When In2SeS in Pmn21 is calculated with DFT (PBEsol), the lattice constant a is 4.038 Å, the lattice constant b is 10.88 Å, the lattice constant c is 4.438 Å, the density is 5.803 g/cm³, the mean distance to the nearest neighbour is 2.581 Å and the shortest distance between two atoms is 2.514 Å.
We ran MACE-MPA-0 (machine-learned potential) on a neutral B interstitial in Ti3MoAl8 in Imm2 (24-atom cell, from the pure elements) and found that its defect formation energy is 0.16 eV.